Computed values

Compound	Functional	Remark	n-type Schottky barrier height [eV]	p-type Schottky barrier height [eV]
Zn/CdSe(101̄0) Schottky junction	r²SCAN with HSE06 band edges	this method failed a lab check: a barrier's change between two contacts on one III–V crystal; this method failed a lab check: a barrier's change between two nitrides or other such compounds on Si or Ge	-0.118	1.53
cubic Ir(111) contact to trirutile MgSb₂O₆(101)	r²SCAN+rVV10 with HSE06 band edges	this method failed a lab check: a barrier's change between two metals on one substrate	0.804	2.47